crystal	space group	system	theory	remark	result
CaBi2O6	P-31m	-	PET-OMAD-S (machine-learned potential)	-	shear modulus (Hill average) 38.23 GPa; Young's modulus (Hill average) 99.35 GPa; elastic constant C11 179.7 GPa; elastic constant C12 94.25 GPa; elastic constant C13 49.79 GPa; elastic constant C33 81.25 GPa
LiCa2SbO	P4/mmm	-	PBEsol	-	shear modulus (Hill average) 48.31 GPa; Young's modulus (Hill average) 114.6 GPa; elastic constant C11 128.4 GPa; elastic constant C12 29.42 GPa; elastic constant C13 34.54 GPa
In<sub>5</sub>PN<sub>2</sub>Sb<sub>2</sub>	C2/m, no. 12	-	PET-OMat-S (machine-learned potential)	-	shear modulus (Hill average) 17.70 GPa; Young's modulus (Hill average) 48.26 GPa; Poisson's ratio (Hill average) 0.363; longitudinal speed of sound in a polycrystal 3.459 km/s; transverse speed of sound in a polycrystal 1.604 km/s; elastic Debye temperature 194.5 K
Lu<sub>3</sub>ScTi<sub>2</sub>Co<sub>6</sub>	Cm, no. 8	-	MACE-MPA-0 (machine-learned potential)	-	shear modulus (Hill average) 46.03 GPa; Young's modulus (Hill average) 119.8 GPa; highest zone-centre vibration of the computed cell 242.8 cm⁻¹; energy of mixing from Sc2TiCo3 and Lu2TiCo3 in the Cmmm structure 5.107 meV/atom; Poisson's ratio (Hill average) 0.301; longitudinal speed of sound in a polycrystal 4.233 km/s
LuOs<sub>2</sub>Si<sub>2</sub>	I4/mmm, no. 139	-	PET-OMAD-S (machine-learned potential)	-	shear modulus (Hill average) 68.65 GPa; Young's modulus (Hill average) 181.9 GPa; highest zone-centre vibration of the computed cell 456.3 cm⁻¹; Poisson's ratio (Hill average) 0.325; longitudinal speed of sound in a polycrystal 4.577 km/s; transverse speed of sound in a polycrystal 2.331 km/s
Na<sub>3</sub>LuBr<sub>6</sub>	R3, no. 146	-	PET-MAD-S 1.6+D3(BJ) (machine-learned potential)	-	shear modulus (Hill average) 8.96 GPa; Young's modulus (Hill average) 23.52 GPa; elastic constant C11 30.93 GPa; elastic constant C12 14.86 GPa; elastic constant C13 16.33 GPa; elastic constant C33 31.64 GPa
VTiCN	P2/m	-	PET-OMat-S (machine-learned potential)	-	shear modulus (Hill average) 175.7 GPa; Young's modulus (Hill average) 435.8 GPa; Poisson's ratio (Hill average) 0.240; longitudinal speed of sound in a polycrystal 9.642 km/s; transverse speed of sound in a polycrystal 5.639 km/s; elastic Debye temperature 882.9 K
Mg<sub>2</sub>GeSiN<sub>4</sub>	I-4, no. 82	-	GAM	-	shear modulus (Hill average) 97.96 GPa; Young's modulus (Hill average) 242.6 GPa; elastic constant C11 263.9 GPa; elastic constant C12 83.49 GPa; elastic constant C13 127.2 GPa
Pb<sub>4</sub>O<sub>2</sub>SBr<sub>2</sub>	C2/m, no. 12	-	MACE-MPA-0 (machine-learned potential)	-	shear modulus (Hill average) 11.22 GPa; Young's modulus (Hill average) 29.72 GPa; Poisson's ratio (Hill average) 0.325; longitudinal speed of sound in a polycrystal 2.432 km/s; transverse speed of sound in a polycrystal 1.240 km/s; elastic Debye temperature 138.5 K
BaSrLuAsO6	F-43m	-	PBEsol	-	shear modulus (Hill average) 91.46 GPa; Young's modulus (Hill average) 230.2 GPa; highest zone-centre vibration of the computed cell 765.4 cm⁻¹; Poisson's ratio (Hill average) 0.258; longitudinal speed of sound in a polycrystal 6.206 km/s; transverse speed of sound in a polycrystal 3.543 km/s
MgPd<sub>5</sub>Al<sub>4</sub>	P4/mmm, no. 123	-	PET-OMat-S (machine-learned potential)	-	shear modulus (Hill average) 44.49 GPa; Young's modulus (Hill average) 119.6 GPa; elastic constant C11 160.1 GPa; elastic constant C12 114.8 GPa; elastic constant C13 112.8 GPa; elastic constant C33 151.7 GPa
Cs<sub>2</sub>TlInTe<sub>2</sub>	Pm, no. 6	1 + 1 superlattice	SevenNet-0 (machine-learned potential)	doubtful: it relaxed to a cell whose proportions differ from the given one's by over 8%	shear modulus (Hill average) 5.50 GPa; Young's modulus (Hill average) 14.14 GPa; Poisson's ratio (Hill average) 0.286; longitudinal speed of sound in a polycrystal 1.991 km/s; transverse speed of sound in a polycrystal 1.089 km/s; elastic Debye temperature 98.04 K
FrRbNa<sub>2</sub>OBr<sub>2</sub>	I4mm, no. 107	-	LDA	-	shear modulus (Hill average) 5.90 GPa; Young's modulus (Hill average) 15.99 GPa; elastic constant C11 41.83 GPa; elastic constant C12 25.77 GPa; elastic constant C13 7.43 GPa; elastic constant C33 20.97 GPa
Ti<sub>2</sub>NAs	P6<sub>3</sub>/mmc, no. 194	-	PET-OMat-S (machine-learned potential)	-	shear modulus (Hill average) 98.70 GPa; Young's modulus (Hill average) 250.0 GPa; elastic constant C11 270.6 GPa; elastic constant C12 119.4 GPa; elastic constant C13 128.5 GPa; elastic constant C33 315.5 GPa
Rb<sub>4</sub>SSe	P4/mmm, no. 123	-	PBEsol	-	shear modulus (Hill average) 7.50 GPa; Young's modulus (Hill average) 19.54 GPa; elastic constant C11 26.00 GPa; elastic constant C12 12.98 GPa; elastic constant C13 10.27 GPa
Cs<sub>2</sub>TaSBr<sub>5</sub>	I4mm, no. 107	-	PET-OMat-S+D3(BJ) (machine-learned potential)	-	shear modulus (Hill average) 6.58 GPa; Young's modulus (Hill average) 16.85 GPa; elastic constant C11 26.34 GPa; elastic constant C12 5.05 GPa; elastic constant C13 8.74 GPa; elastic constant C33 17.86 GPa
Ni<sub>7</sub>Zn	Fm-3m, no. 225	-	MACE-MPA-0 (machine-learned potential)	-	shear modulus (Hill average) 81.79 GPa; Young's modulus (Hill average) 214.4 GPa; elastic constant C11 249.1 GPa; elastic constant C12 158.7 GPa; elastic constant C44 121.6 GPa; Poisson's ratio (Hill average) 0.311
HSbS2	C2/m	-	PBEsol+D3(BJ)	-	shear modulus (Hill average) 15.23 GPa; Young's modulus (Hill average) 39.06 GPa; Poisson's ratio (Hill average) 0.283
Cs<sub>2</sub>VMnF<sub>6</sub>	Fm-3m, no. 225	-	PBEsol+U	-	shear modulus (Hill average) 33.95 GPa; Young's modulus (Hill average) 87.40 GPa; elastic constant C11 116.3 GPa; elastic constant C12 44.56 GPa; elastic constant C44 32.72 GPa; largest spin moment on one atom 4.472 μB
MgHgZnSe<sub>3</sub>	P3m1, no. 156	-	PET-MAD-S 1.6 (machine-learned potential)	-	shear modulus (Hill average) 18.81 GPa; Young's modulus (Hill average) 50.16 GPa; elastic constant C11 78.20 GPa; elastic constant C12 37.45 GPa; elastic constant C13 32.62 GPa; elastic constant C33 90.03 GPa
NaAgTiF<sub>6</sub>	P312, no. 149	-	BEEF-vdW	-	shear modulus (Hill average) 9.86 GPa; Young's modulus (Hill average) 26.66 GPa; elastic constant C11 51.87 GPa; elastic constant C12 31.96 GPa; elastic constant C13 17.30 GPa
CSi<sub>9</sub>	Imm2, no. 44	-	PET-OMAD-S (machine-learned potential)	-	shear modulus (Hill average) 59.70 GPa; Young's modulus (Hill average) 149.2 GPa; Poisson's ratio (Hill average) 0.250; Vickers hardness (empirical estimate) 9.015 GPa; longitudinal speed of sound in a polycrystal 8.473 km/s; transverse speed of sound in a polycrystal 4.895 km/s
CdHg<sub>2</sub>ZnS<sub>4</sub>	P3m1, no. 156	-	PET-OMAD-S (machine-learned potential)	-	shear modulus (Hill average) 17.84 GPa; Young's modulus (Hill average) 48.78 GPa; elastic constant C11 82.34 GPa; elastic constant C12 51.02 GPa; elastic constant C13 44.29 GPa; elastic constant C33 110.4 GPa
Cs2InGaH4	Amm2	-	PET-OMAD-S+D3(BJ) (machine-learned potential)	-	shear modulus (Hill average) 6.59 GPa; Young's modulus (Hill average) 17.59 GPa; Poisson's ratio (Hill average) 0.334; longitudinal speed of sound in a polycrystal 2.479 km/s; transverse speed of sound in a polycrystal 1.237 km/s; elastic Debye temperature 147.7 K
Cs<sub>2</sub>Li<sub>4</sub>AsSb	Pmm2, no. 25	-	MACE-MPA-0 (machine-learned potential)	-	shear modulus (Hill average) 12.32 GPa; Young's modulus (Hill average) 30.54 GPa; Poisson's ratio (Hill average) 0.240; longitudinal speed of sound in a polycrystal 3.268 km/s; transverse speed of sound in a polycrystal 1.912 km/s; elastic Debye temperature 202.7 K
Rb<sub>2</sub>AsPS<sub>4</sub>	P1, no. 1	-	LDA	-	shear modulus (Hill average) 7.07 GPa; Young's modulus (Hill average) 18.64 GPa; highest zone-centre vibration of the computed cell 548.0 cm⁻¹; Poisson's ratio (Hill average) 0.318; longitudinal speed of sound in a polycrystal 2.995 km/s; transverse speed of sound in a polycrystal 1.546 km/s
ScInCO	P63mc	-	MACE-MPA-0 (machine-learned potential)	-	shear modulus (Hill average) 46.04 GPa; Young's modulus (Hill average) 121.2 GPa; elastic constant C11 208.2 GPa; elastic constant C12 81.56 GPa; elastic constant C13 59.02 GPa; elastic constant C33 178.8 GPa
CaSc<sub>2</sub>Cu<sub>3</sub>	P4/mmm, no. 123	-	PET-OMat-S (machine-learned potential)	-	shear modulus (Hill average) 30.62 GPa; Young's modulus (Hill average) 79.43 GPa; elastic constant C11 96.61 GPa; elastic constant C12 50.84 GPa; elastic constant C13 45.22 GPa; elastic constant C33 111.6 GPa
Ca<sub>2</sub>AuAs	Fm-3m, no. 225	-	PET-OMAD-S (machine-learned potential)	-	shear modulus (Hill average) 30.73 GPa; Young's modulus (Hill average) 77.30 GPa; elastic constant C11 113.0 GPa; elastic constant C12 23.17 GPa; elastic constant C44 23.74 GPa; Poisson's ratio (Hill average) 0.258
In<sub>7</sub>AlN<sub>4</sub>P<sub>4</sub>	P3m1, no. 156	-	PBEsol	-	shear modulus (Hill average) 29.62 GPa; Young's modulus (Hill average) 79.95 GPa; elastic constant C11 119.0 GPa; elastic constant C12 71.04 GPa; elastic constant C13 64.73 GPa; elastic constant C33 164.9 GPa
Pt<sub>3</sub>Hg<sub>2</sub>	P-3m1, no. 164	-	SevenNet-l3i5 (machine-learned potential)	-	shear modulus (Hill average) 23.86 GPa; Young's modulus (Hill average) 67.94 GPa; elastic constant C11 177.8 GPa; elastic constant C12 124.7 GPa; elastic constant C13 130.3 GPa; elastic constant C33 225.8 GPa
La<sub>2</sub>NiRhGe<sub>6</sub>	Amm2, no. 38	-	MACE-MPA-0 (machine-learned potential)	-	shear modulus (Hill average) 44.02 GPa; Young's modulus (Hill average) 114.8 GPa; highest zone-centre vibration of the computed cell 242.0 cm⁻¹; energy of mixing from LaRhGe3 and LaNiGe3 in the I4mm structure -8.279 meV/atom; Poisson's ratio (Hill average) 0.304; longitudinal speed of sound in a polycrystal 4.606 km/s